Simulation summary

formula  symmetry  case  theory  remark  result
tetragonal intermetallic Pt₂AgAu₅  I4/mmm, #139  uniaxial strain ∥ [110]: -3%  GGA-PBEsol  without LO-TO splitting  top optical phonon 180 cm⁻¹
monoclinic lithium chromium molybdenum oxide (Li₃Cr₂MoO₆)  C2/m, #12  -  r²SCAN  doubtful  mean distance from Mo to its 6 nearest neighbours 2.110 Å; mean distance from Cr to its 6 nearest neighbours 2.002 Å